First-principles data

Task: estimate the r2SCAN result for NiPt in R-3m.
Answer: bulk modulus 222 GPa

Task: estimate the HSE06 result for Ba2SrB3O3N3 in Cc.
Answer: formation energy -1.97 eV per atom

Q: What does r2SCAN give for Na2HfTeO6 in P-31c?
A: The bulk modulus is 82 GPa.

Task: estimate the r2SCAN result for RbMnZnAs2 in Pnma.
Answer: volume 23.4 Å³ per atom

Q: What does r2SCAN give for Zr4GaSn3Po4(001) surface in P-42m (slab: large)?
A: The adsorption energy of F by r2SCAN is -0.93 eV.

Task: estimate the r2SCAN+rVV10 result for PdSnF8 in P-1.
Answer: density 4.89 g/cm³, energy above competing phases 30 meV/atom and cohesive energy 3.50 eV/atom

Task: estimate the r2SCAN result for Ca6Bi2S9 in C2/c.
Answer: magnetic moment 0.00 μB per atom

Q: What does r2SCAN give for red zinc diphosphide?
A: The electron mass in the lightest direction is 0.90 mₑ, the electron mass in the heaviest direction is 0.98 mₑ, the density-of-states mass of the electrons is 1.61 mₑ, the electrons' distance to the next band at their edge is 0.16 eV, the electrons' least distance to the next band, among the states near their edge is 0.03 eV and the distance from the electrons' edge to the other spin's is 0.00 eV.

Task: estimate the r2SCAN result for strontium orthostannate in Cmce.
Answer: volume 14.9 Å³ per atom

Q: What does HSE06 give for Y3AlO6 in Cmc21?
A: The theoretical least direct gap is 6.24 eV, the theoretical band gap with spin-orbit coupling is 6.10 eV, the density is 4.98 g/cm³ and the energy above competing phases is 18 meV/atom.

Q: What does r2SCANh give for Zn23GeMo8N32 in P1 (non-spin-polarized)?
A: The density is 5.96 g/cm³.

Q: What does derived from HSE06, and from the study of a defect (r2SCAN, against HSE06's band edges) give for a H_i center in triclinic CaGe2O5?
A: The formation energy of H⁺ at hydrogen's donor level is 2.07 eV.